First-principles data

With MACE-MPA-0 (machine-learned potential), we obtain for 2H delafossite silver cobaltite a mean atomic volume of 11.5 Å³/atom. Calculations on orthorhombic W3MoS8 (space group Imm2, No. 44) (-3% isotropic strain within the (010) plane) with PBE+D3(BJ) yield a mean atomic volume of 16.5 Å³/atom. With GGA-PBE, we obtain for cubic AuIrMo6 (space group Pm-3, No. 200) an electronic density of states near the Fermi level (within about 0.2 eV) of 1.078 states/eV per atom. Calculations on cubic SnBaN3 (space group Pm-3m, No. 221) (pressure: 3 GPa) with PW91 yield an electronic density of states near the Fermi level (within about 0.2 eV) of 1.157 states/eV per atom.